Formula, Space group, Method, Remark, Result
orthorhombic RuZr3, Cmcm, DFT (r2SCAN), -, volume 21.0 Å³ per atom
HfZrPd2Au2In2, P-4m2, DFT (r2SCAN), -, absorption of a small sphere in water (400 to 700 nm) 16 μm²/μm³; absorption of a small sphere in water (700 to 1350 nm) 6.5 μm²/μm³
orthorhombic RuCoMg2Ge2, Ibam, DFT (r2SCAN), -, volume 16.4 Å³ per atom
monoclinic FeSrF4, C2/c, r2SCAN+U, -, mean electron effective mass 1.60 electron masses
hexagonal InZr6Sc, P-6m2, DFT (r2SCAN), -, field gradient Vzz (Sc) 1.50 ×10²¹ V/m²; field gradient's asymmetry (Sc) 0.00; quadrupole coupling size (Sc) 7.99 MHz; highest NQR line (Sc) 1.71 MHz; field gradient Vzz (In) -1.62 ×10²¹ V/m²; field gradient's asymmetry (In) 0.00
hexagonal Al11MgLaO19, P63mc, DFT (r2SCAN), -, hole mass (in the ab plane) 6.4 m_e; hole mass (along c) 0.86 m_e
Ba2In4Ga3Ge, P-4m2, DFT (r2SCAN), -, states at the Fermi level 0.22 per eV per atom
rhombohedral CaTlTeI, R3m, r2SCAN+rVV10, -, distance to the next valence band 0.42 eV
monoclinic Zn2SrRb2S4, C2/m, r2SCAN+rVV10, -, nearest neighbours (Zn–S) 2.27 Å; nearest neighbours (Sr–S) 2.91 Å; nearest neighbours (Rb–S) 3.35 Å
Ba2Sr2In3, R-3m, DFT (r2SCAN), -, net magnetic moment 0.14 μB per atom
monoclinic Rh2Na2GeS6, C2/m, DFT (r2SCAN), -, electron density of states mass 2.4 m_e; effective density of conduction states at 300 K 9.3e+19 per cm³; distance to the next conduction band 0.20 eV; hole mass 2.1 m_e; hole density of states mass 3.5 m_e; effective density of valence states at 300 K 1.6e+20 per cm³
rhombohedral PbMgC2O6, R-3, DFT (r2SCAN), -, energy above hull 0.0 meV/atom; cohesive energy 5.53 eV/atom; density 5.02 g/cm³; formation energy with spin-orbit coupling -1.818 eV/atom
cubic WCs2Br6, Fm-3m, r2SCAN+U+rVV10, -, field gradient Vzz (Br) 26.8 ×10²¹ V/m²; field gradient's asymmetry (Br) 0.26; quadrupole coupling size (Br) 200 MHz; highest NQR line (Br) 101 MHz
monoclinic ordered AuIn0.5Al0.5, P21/m, DFT (r2SCAN), "metallic, and in good metals electrons carry most of the heat", bulk over shear modulus 4.45; longitudinal sound speed 3.28 km/s; transverse sound speed 1.37 km/s; mean sound speed 1.54 km/s; Debye temperature 172 K; minimum lattice thermal conductivity 0.47 W/(m K)
Li4CoCrO6, C2, r2SCAN+U, -, nearest neighbours (Cr–O) 1.83 Å; nearest neighbours (Co–O) 1.85 Å; nearest neighbours (Li–O) 2.01 Å
triclinic La(H2PO2)3·H2O, P-1, r2SCAN+rVV10, -, nearest neighbours (H–O) 0.98 Å; nearest neighbours (H–P) 1.41 Å; nearest neighbours (P–O) 1.51 Å; nearest neighbours (La–O) 2.45 Å